Crystal; Space group; Functional; Permittivity at 633 nm (ε1); Permittivity at 633 nm (ε2)
Ba2AuGe; No. 11; DFT (r2SCAN); 2.3; 11